Calculated properties

r2SCAN run on amorphous InGaZnO4 of low density (4.75 g/cm³), Ga atom (with a share of the trapped electrons; neighbours O at 1.85, 1.88 and 2.02 Å; nearest metal In at 2.88 Å; 1.4 Å from the defect) at an O vacancy (charge 0; the missing O was bonded to 2 In and 1 Ga; nearest metals Ga at 1.4 Å, In at 1.7 Å, In at 2.3 Å, Ga at 3.3 Å and Zn at 3.8 Å) (remark: not checked against measurements; a learned potential made the glass; with the core hole its sign may differ) finished: initial-state Ga 1s core-level binding energy shift relative to the Ga average in the defect-free film = 0.37 eV, change in the atom's initial-state Ga 1s binding energy on introducing the defect = 0.55 eV